An O atom (neighbours Zn at 1.90 Å (which has 4 O), In at 2.05 Å (5 O), In at 2.21 Å (4 O), In at 2.38 Å (6 O); 2.36 Å from the defect) at an O vacancy (charge 0; the missing O was bonded to 3 In; nearest metals In at 1.8 Å, In at 1.9 Å, In at 2.4 Å, Zn at 3.0 Å and In at 3.8 Å) in a-In-Zn-O (cation ratio In:Zn = 5:1) was studied in DFT (r2SCAN) (remark: such values missed their lab check; a learned potential made the glass), where its quadrupole coupling C_Q of ¹⁷O equals 1.40 MHz and its field-gradient asymmetry η equals 0.72.
Within LAK on r²SCAN geometries, an O atom (bonded to 1 In and 2 Ga at 1.90 to 2.26 Å) in amorphous In-Ga oxide (In:Ga = 1:5) (defect-free, quenched sample 4) (remark: such values missed their lab check; a learned potential made the glass) is found to have a quadrupole coupling C_Q of ¹⁷O of 1.64 MHz.
An O atom (bonded to 4 In; 3.30 Å from the defect) at interstitial H (charge -1; as H on metal; nearest metals In at 1.9 Å, In at 2.0 Å, In at 2.8 Å, In at 3.3 Å and In at 3.6 Å) in amorphous In2O3 was studied in LAK on r²SCAN geometries (remark: such values missed their lab check; a learned potential made the glass; usually not the lowest form at this charge), where its quadrupole coupling C_Q of ¹⁷O equals 2.22 MHz.
An O atom (bonded to 1 In, 1 Ga and 2 Zn; 3.38 Å from the defect) at interstitial H (charge -1; as a hydroxyl; nearest metals Zn at 2.3 Å, In at 2.5 Å, Zn at 2.6 Å, In at 2.8 Å and In at 2.8 Å) in amorphous In-Ga-Zn oxide (In:Ga:Zn = 2:1:3) was studied in LAK on r²SCAN geometries (remark: such values missed their lab check; a learned potential made the glass; it may ionize in a larger cell; metals trap two of the electrons, and in HSE06 such forms are almost never as stable as charge +1), where its quadrupole coupling C_Q of ¹⁷O equals 1.30 MHz.
An O atom (bonded to 3 Ga at 1.82 to 2.00 Å) in amorphous Ga-Zn oxide (Ga:Zn = 5:1) (defect-free, quenched sample 3) was studied in LAK on r²SCAN geometries (remark: such values missed their lab check; a learned potential made the glass), where its quadrupole coupling C_Q of ¹⁷O equals 3.30 MHz.
Within DFT (r2SCAN), an O atom (bonded to 4 Zn; 2.86 Å from the defect) at an O vacancy holding one H (charge +1; as H on metal; the missing O was bonded to 2 In and 2 Zn; nearest metals Zn at 2.0 Å, In at 2.2 Å, Zn at 2.3 Å, In at 2.4 Å and In at 2.8 Å) in amorphous In-Zn oxide (In:Zn = 1:5) (remark: such values missed their lab check; a learned potential made the glass; the sign means little, as η is near 1) is found to have a quadrupole coupling C_Q of ¹⁷O of -2.26 MHz and a field-gradient asymmetry η of 0.94.
An O atom (bonded to 1 In and 3 Zn at 1.98 to 2.20 Å) (the lower in coupling of 2 such) in a-In-Zn-O (cation ratio In:Zn = 1:3) (sample 7, generated by quenching, no defect introduced) was studied in r²SCAN with semicore states (remark: such values missed their lab check; a learned potential made the glass), where its quadrupole coupling C_Q of ¹⁷O equals -1.70 MHz.
Within HSE06 on r²SCAN geometries, an O atom (bonded to 2 In, 1 Ga and 1 Zn; to 2 In and 1 Ga without the defect; 2.91 Å from the defect) at interstitial H (charge +1; as a hydroxyl; nearest metals Zn at 2.6 Å, In at 2.6 Å, In at 2.7 Å, Zn at 2.9 Å and Ga at 3.2 Å) in a-InGaZnO<sub>4</sub> (cooling rate 270 K/ps) (remark: such values missed their lab check; a learned potential made the glass; includes a lasting rearrangement of the glass) is found to have a quadrupole coupling C_Q of ¹⁷O of -2.94 MHz.
Within HSE06 on r²SCAN geometries, an O atom (bonded to 4 Zn; 3.46 Å from the defect) at interstitial H (charge -1; as a hydroxyl; nearest metals Zn at 2.6 Å, Zn at 2.6 Å, Zn at 2.6 Å, Ga at 2.7 Å and Zn at 2.7 Å) in In-Ga-Zn oxide (amorphous, 1:3:6 metal atomic ratio) (remark: such values missed their lab check; a learned potential made the glass; metals trap two of the electrons, and in HSE06 such forms are almost never as stable as charge +1; includes a lasting rearrangement of the glass; the sign means little, as η is near 1) is found to have a quadrupole coupling C_Q of ¹⁷O of -2.21 MHz.
An O atom (bonded to 1 In and 2 Ga; 2.32 Å from the defect) at interstitial H (charge +1; as a hydroxyl; nearest metals Ga at 2.3 Å, Ga at 2.6 Å, In at 2.7 Å, Zn at 3.0 Å and Ga at 3.2 Å) in In-Ga-Zn oxide (amorphous, 1:4:1 metal atomic ratio) was studied in DFT (r2SCAN) (remark: such values missed their lab check; a learned potential made the glass; the sign means little, as η is near 1), where its quadrupole coupling C_Q of ¹⁷O equals -4.83 MHz and its field-gradient asymmetry η equals 0.98.
Within DFT (r2SCAN), an O atom (bonded to 2 Ga and 1 Zn; 3.52 Å from the defect) at interstitial H (charge +1; as a hydroxyl; nearest metals Zn at 2.4 Å, Zn at 2.4 Å, Zn at 2.6 Å, Ga at 2.7 Å and Zn at 2.7 Å) in a-Ga-Zn-O (cation ratio Ga:Zn = 1:1) (remark: such values missed their lab check; a learned potential made the glass; includes a lasting rearrangement of the glass) is found to have a quadrupole coupling C_Q of ¹⁷O of 5.92 MHz and a field-gradient asymmetry η of 0.51.
Within r²SCAN with semicore states, an O atom (bonded to 2 In and 2 Zn at 2.00 to 2.12 Å) in amorphous In-Ga-Zn oxide (In:Ga:Zn = 3:1:1) (defect-free, quenched sample 7) (remark: such values missed their lab check; a learned potential made the glass) is found to have a quadrupole coupling C_Q of ¹⁷O of 2.09 MHz.